According to GGA-PBEsol, Ni4HgSb in C2/m has a Debye temperature from elastic constants of 223.8 K.

At the GGA-PBEsol level, ZrGe4SiN8 in R3m shows a Debye temperature from elastic constants of 711.3 K.

According to GGA-PBEsol, MgZrGa2 in P4/mmm has a Debye temperature from elastic constants of 413.6 K.

According to r2SCAN meta-GGA, alpha-SnS (at p = 3 GPa) has a Debye temperature from elastic constants of 256.5 K. In the lab, SnS (orthorhombic, Pnma) at ambient pressure shows a Debye temperature of 270 K (80 K).